First-principles data

[r²SCAN+rVV10 with HSE06 band edges] ZnTe (space group F-43m, no. 216), interstitial platinum atom (remark: a lower state may be missing): ZPL (e⁻ capture at q = +1) = 2.00 eV, Franck–Condon relaxation energy on electron trapping by the +1 charge state = 0.11 eV, spectral width of the emission at T = 300 K (e⁻ capture, initial q = +1) = 0.18 eV
[r2SCAN] HfO2 (space group Pca21, no. 29), polar orthorhombic structure with a > c > b, (110) plane sheared in the [001] direction, all other stresses relaxed to zero (remark: this method missed its lab check; the functionals may not fail in the same way): τ_ideal (true shear stress, first peak) = 7.24 GPa, ratio of ideal shear strength to shear modulus = 0.073
[r2SCAN] amorphous Ga-Zn-O with Ga:Zn = 5:1, O atom (bonded to 3 Ga at 1.86 to 1.96 Å) (the 3rd highest in coupling of 3 such), pristine structure from quench run 8 (remark: such values missed their lab check; a learned potential made the glass): nuclear quadrupole coupling constant C_Q of ¹⁷O = 3.55 MHz, asymmetry ηQ of the quadrupole coupling tensor = 0.62
[transition-state theory with Eckart tunneling on ωB97M-V//ωB97X-D3(BJ)] vapor-phase protonolysis Rh(C5H4Et)(CO)2 + HCl → RhCl(CO)2 + C5H5Et, EtCpH: 1-ethylcyclopentadiene (remark: this method missed its lab check on rates): log₁₀ of the second-order rate constant (cm³ molecule⁻¹ s⁻¹) in the infinite-pressure limit at 100 °C = -27.8, log₁₀ of the second-order rate constant (cm³ molecule⁻¹ s⁻¹) in the infinite-pressure limit at 200 °C = -24.8, log₁₀ of the second-order rate constant (cm³ molecule⁻¹ s⁻¹) in the infinite-pressure limit at 300 °C = -22.8, log₁₀ of the second-order rate constant (cm³ molecule⁻¹ s⁻¹) in the infinite-pressure limit at 400 °C = -21.4
[B3LYP-D4/C-PCM] the first transition state in the aqueous cleavage of the Si-C bond of Si(OH)3-CF3 (a cluster model of a low-k film, as made or after a plasma) by F⁻, 3 further explicit waters, etchant at 1 mol/L, associative path; at this point: Si-F forms: internuclear distance of the scissile Si–C bond to the leaving group = 1.953 Å, magnitude of the imaginary vibrational frequency = 164 cm⁻¹, forming Si–F bond distance = 2.301 Å, entering group–reaction centre–leaving group angle = 180 degrees
[r²SCAN on r²SCAN+rVV10 geometries] bare Ta(110) slab, surface Ta atom (bonded to 10 Ta, and to N of the adsorbate; 0.3 Å above the adsorbate-free surface's top heavy atom; one of 4 alike) beside the adsorbed product of the step Ti(NMe2)4 → Ti(NMe2)3* + NMe2*, areal coverage of 0.81 per square nanometer (remark: the product may have lower forms): ground-state Bader charge of Ta = 0.29 e, Bader charge on core-ionised Ta, counting the hole's positive charge = -0.45 e, range (max − min) of Ta 4f7/2 shifts over like atoms in the initial-state approximation = 0.19 eV
[r2SCAN] near-interface Ge dangling bond with two Si and one Ge back-bonds at SiO2 on strain-relaxed Si0.75Ge0.25(001), 0.9 Å into the Si0.75Ge0.25 from interface 1, total charge 0, reaction: Ge• + HCl → Ge-Cl + H (remark: one path at one site in one model; the released atom ends up bonded, not free; an end point may not be fully relaxed; more than one step, with one saddle converged; not checked against measurements): saddle-point energy relative to the neutral dangling bond and HCl at infinite separation = 1.04 eV
[r²SCAN+rVV10 on r²SCAN geometries] surface formed when 13.5 Br atoms per nm² are added to clean Si(100) with p(2×2) dimer buckling, recoil ejection of Br from the surface, PKA: outermost Br with 1 Br–Si bond to the surface, direction: outward normal, cell: 1.18 nm², temperature: 0 K (remark: the same calculation in r2SCAN missed its lab check on differences between elements' cohesive energies): unrelaxed binding energy of Br (cost of removal as a neutral atom, all atoms fixed) = 3.72 eV
[r²SCAN ΔSCF on r²SCAN+rVV10 geometries] clean TiN(100) slab, Cl atom (bonded to Mo) of intact adsorbed MoOCl4, areal coverage of 0.86 per square nanometer (remark: not checked against measurements; partly dissociated, with a bond stretched by over 18%; may be in another magnetic state): Cl 2p3/2 BE shift, initial-state part (adsorbate-free surface WF added, reference: Cl bonded to Mo in gas-phase MoOCl4) = -3.80 eV
[rev-vdW-DF2//r²SCAN+rVV10] clean (110) face of GaAs, reaction AsH3(g) → AsH2* + H* (dissociative adsorption; AsH2 goes to the Ga atom and H to the Sb atom) at two bonded surface atoms (bare Ga and bare Sb), surface supercell of 1.35 nm² (remark: not checked against measurements): binding energy before reaction (negative if bound) = -0.50 eV, reaction energy with the separated reactants as the zero of energy, to the product = -0.01 eV, energy of the product at the best site found, relative to the separated reactants = -0.46 eV
[PBEsol (partly with r²SCAN force constants) + T-matrix and Boltzmann transport] BN (space group F-43m, no. 216), interstitial zinc atom, neutral defects at 1e20 cm⁻³ (remark: the same calculation in r2SCAN missed its lab check; from a small supercell, whose images affect the defect strongly): kL (T = 300 K, boundary scattering length 20 nm) = 48.8 W/(m·K), kL (T = 300 K, boundary scattering length 100 nm) = 97.6 W/(m·K), kL (T = 300 K, boundary scattering length 1000 nm) = 141 W/(m·K)
[PBEsol + transition-state theory with r²SCAN vibrations] MoSi2 (space group I4/mmm, no. 139), at stoichiometry (remark: the same calculation in r2SCAN missed its lab check on diffusion in compounds; may not be converged with the cell's size; a lower path may exist): Ea of the formula-unit net-transport diffusivity (not tracer) at 300 °C, ⊥ c = 6.73 eV, log10 of the mass-transport (not tracer) diffusion coefficient of whole formula units in cm²/s at 100 °C in the basal plane = -89.3, log10 of the mass-transport (not tracer) diffusion coefficient of whole formula units in cm²/s at 300 °C in the basal plane = -57.6, log10 of the mass-transport (not tracer) diffusion coefficient of whole formula units in cm²/s at 400 °C in the basal plane = -48.8
[r2SCAN] Al (space group Fm-3m, no. 225), interstitial helium atom, lowest-energy site, He coordinated by 6 Al: shortest helium-aluminum distance = 2.19 Å, d(He–nearest ideal Al site) = 1.99 Å
[LC-ωPBE-D3(BJ)/SMD//B3LYP-D4] the aqueous cleavage of the Si-B bond of SiH2(OH)-BH3⁻ (a cluster model of boron-doped silicon) by water (helped by H3PO4), 3 further explicit waters, etchant at 1 mol/L, direct path with no adduct (remark: this method missed its lab check; the change with temperature is unreliable): lg(k/s⁻¹) per bond from Eyring theory at 80 °C and c(etchant) = 1 mol/L = 0.6, lg(k/s⁻¹) per bond from Eyring theory at 160 °C and c(etchant) = 1 mol/L = 1.1
[HSE06] wurtzite AlN (space group P63mc), Ag on Al's site, charge +1, spin 3/2, about C3v symmetry, nucleus: N with 3 Al at 1.88 to 1.90 Å and 1 Ag at 2.12 Å, 2.12 Å from the atom with the most spin, mean of 3 alike: isotropic part of the nitrogen-14 hyperfine tensor = 5.74 MHz, ¹⁴N dipolar HFCC A_dip (A∥ = A_iso + 2A_dip) = 7.66 MHz, ¹⁴N nuclear quadrupole coupling constant = 4.37 MHz, asymmetry of the EFG tensor = 0.01, N↑ − N↓ in the atom's Voronoi cell = 0.523 electrons, spin-up minus spin-down s occupation in the atom's PAW sphere = 0.013 electrons
[PBEsol ΔSCF on r²SCAN+rVV10 geometries] hydroxylated (111)-oriented slab of bixbyite In2O3 with 3.4 bridged OH groups per nm², C atom (in C12H33HfN4; bonded to 3 H and C; one of 4 alike) of reacted Hf(NEtMe)4 (turned into C12H33HfN4 (with H from the slab, on O)), areal coverage of 0.56 per square nanometer (remark: its lab check passed, but had no case like this; other products may be lower): C 1s core ionization energy (relative to the vacuum level of the surface with no adsorbate, calibrated using one experimental peak) = 289.39 eV
[rev-vdW-DF2] carbon adatom on Al-terminated Al3Ti(110) bearing 10.7 preadsorbed carbon atoms per square nanometre, A = 1.4 nm² (remark: the surface itself rearranges; the layer has a lower arrangement that the search missed; may include a further rebuilding of the surface): adsorption-induced work function change = 0.00 eV, ω_max of the adsorbate (harmonic) = 676 cm⁻¹
[DD-r²SCAN] rhombohedral LaAlO3 (space group R-3c), vacancy of Al, net spin 0 μB at charge -1 and 1 μB at charge -2 (remark: one charge is never the lowest (negative U)): ΔQ (-1/-2) = 6.79 amu^½ Å, largest atomic displacement between the -1 and -2 charge states = 1.02 Å
[r2SCAN] interstitial H near the interface of pseudomorphic In0.5Ga0.5P on GaAs(001), 5.3 Å into the In0.5Ga0.5P from interface 1, bonded to 1 P at charge +1, bonded to 1 Ga at charge -1 (remark: one site in one model; its depth differs with its charge; the same calculation in HSE06 missed its lab check): effective electron correlation energy, U_eff, of the defect in charge state 0 = -0.61 eV
[r²SCAN+rVV10//rev-vdW-DF2] reaction HCOOH* + Cl* → HCOO* + HCl* on Mo(321) precovered with 7.2 Cl per nm², A = 1.11 nm² (remark: the same calculation in rev-vdW-DF2 missed its lab check on clean surfaces' barriers; the layer rearranges into a higher form than its reference, and a lower one may exist; the barrier may be too high, as the path starts above the reactants' lowest state): transition-state energy relative to the separately adsorbed reactants = 2.03 eV
[LDA] noncentrosymmetric orthorhombic Pca2₁ polymorph of ZrO2, (101) film at -2% in-plane biaxial strain, single-domain switching, polar and nonpolar (spacer) layers trading places (remark: not checked against measurements): half the switched polarization along c = 61.1 μC/cm2
[PBEsol] Nb adatom on Ru(10-10) (remark: the same calculation in r2SCAN+rVV10 missed its lab check on metal adatoms): energy change on adsorbing an isolated atom on the surface (negative if bound) = -7.951 eV
[rev-vdW-DF2//r²SCAN+rVV10] dimerized Si0.5Ge0.5(100) with OH at the Si end and H at the Ge end of each dimer, on alternating sides of the row, etch step (*GeH)(*Si)2Si(OH) + HF(g) + H2O(g) → (*GeH)(*Si)2SiF + H2O(g) + H2O(g) (HF replacing OH, with H2O as the proton's relay), initial coordination shell of Si: O at 1.66 Å, two Si at 2.35 and 2.36 Å, Ge at 2.47 Å, rupture of the 1.66 Å bond, supercell area 1.22 nm² (remark: r2SCAN+rVV10 missed its lab check on barriers; one random arrangement of the alloy; the saddle covers only part of the step): intrinsic activation barrier (referenced to the adsorbed reactants) = 0.58 eV, transition state energy ETS referenced to the free reactants = -0.71 eV, reverse activation energy relative to the adsorbed products = 0.49 eV, overall energy barrier (largest increase from any state to a subsequent one, including desorption) = 0.92 eV
[G0W0@ωB97X-D3(BJ)//ωB97X-D3(BJ)] gaseous HfMeF2, name: difluoro(methyl)hafnium (remark: not checked against measurements): vertical ionization energy from occupied level 1 (counted from the HOMO, degenerate levels as one) = 7.6 eV, vertical ionization energy from occupied level 2 (counted from the HOMO, degenerate levels as one) = 10.6 eV, vertical ionization energy from occupied level 3 (counted from the HOMO, degenerate levels as one) = 14.1 eV, vertical ionization energy from occupied level 4 (counted from the HOMO, degenerate levels as one) = 14.1 eV, vertical ionization energy from occupied level 5 (counted from the HOMO, degenerate levels as one) = 14.7 eV, vertical ionization energy from occupied level 6 (counted from the HOMO, degenerate levels as one) = 15.0 eV